Simulation summary

| compound | system | theory | remark | result |
|---|---|---|---|---|
| (0001)-oriented β-Si3N4 with 6.0 NH2 and 6.0 NH surface species per nm² | band of the free N-H stretch of hydrogen-bonded NH2 bonded to Hf and Si (one mode per cell) at the reacting site after the step N-H* + Hf(OMe)4 → N-Hf(OMe)3* + MeOH, cell area 1.5 nm² | rev-vdW-DF2 | such values missed their lab check in r2SCAN+rVV10; the product may have lower forms | harmonic frequency 3385 cm⁻¹ |
| the aqueous cleavage of the Ge-Ge bond of GeH2(GeH3)-GeH3 (a cluster model of germanium) by NH2O⁻ | 3 further explicit waters, etchant at 1 mol/L, direct path with no adduct | ωB97M-V/SMD//B3LYP-D4 | this method missed its lab check; ωB97M-V's barriers for Ge and SiGe are far above those from measured etch rates | free energy of activation ΔG_act (25 °C, max. rise from reactants or any prior minimum) 116.6 kJ/mol; log10 of the Eyring rate constant per bond (s⁻¹) at 25 °C and 1 M etchant -7.6; log_10 of the second-order transition-state theory rate constant per bond in M⁻¹ s⁻¹ (25 °C, dilute limit) -7.6 |
| gaseous [V(SMe)4]2 | - | r2SCAN-D4//PBE0-D3(BJ) | a ground state's spin is unsure | spin-state splitting EBS-singlet − E_triplet 1.4 kJ/mol |
| formation of Al(N(CH3)2)I* and N(CH3)2* from Al(N(CH3)2)2I* on the Al-terminated (110) facet of γ-phase TiAl | - | optB88-vdW//rev-vdW-DF2 | the same calculation in rev-vdW-DF2 missed its lab check | Ea from the adsorbed reactant 0.78 eV; transition-state level on the energy profile, with the gas-phase reactant as zero -2.17 eV |